Computed values

| Crystal | System | Theory | Remark | Result |
|---|---|---|---|---|
| *CH3NC(CH2)NCH3 → *CH3NC(CH2)NCH2 + *H over Ru(10-11) | - | r²SCAN+rVV10//rev-vdW-DF2 | not checked against measurements | reaction energy (each species adsorbed separately) -0.27 eV |
| the reaction AlH2(N(CH3)2)* → AlH(N(CH3)2)* + H* on Mo(110) | - | optB88-vdW//rev-vdW-DF2 | this method puts whole depositions too far uphill; a bond is so stretched that an adsorbate may be little more than its pieces | reaction energy (each species adsorbed separately) -0.18 eV |
| amorphous SiO2 surface bearing 4.1 OH groups per nm² | reaction [C11H19O2]* + Hf(NMe2)4 → NMe2* + [C11H19O2]Hf(NMe2)3 (Hf(NMe2)4 = tetrakis(dimethylamido)hafnium) at a full inhibitor layer of 2,2,6,6-tetramethyl-3,5-heptanedione (enol) (bound by Hthd + OH* → C11H19O2* + H2O; 1.4 per nm²), lateral cell area: 1.45 nm² | rev-vdW-DF2//r²SCAN+rVV10 | not checked against measurements; one patch of a glass that a learned potential made; the reference layer relaxed to a lower form; the slab has a lower form | reaction energy (from the separated reactants to the adsorbed products) -0.90 eV; reaction energy (from the separated reactants to the separated products) -0.77 eV |